First-principles data

At the PBEsol level, the tetragonal SrBe₂N₂(100) surface (I4/mcm) (film thickness 11.2 Å) shows a specific surface energy of 2.27 J/m^2.

At the PET-OMat-S (machine-learned potential) level, the (100) surface of PtSbSe (Pmn21) (10.2 Å film) shows a specific surface energy of 0.60 J/m^2.

According to r²SCAN, the tetragonal Pd₄Au₃Sn(100) surface (I4/mmm) (film thickness 4.2 Å) has a specific surface energy of 1.25 J/m^2.

At the r²SCAN level, the tetragonal Mo₄AlS₈(001) surface (I-4m2) (film thickness 14.5 Å) shows a specific surface energy of 0.45 J/m^2.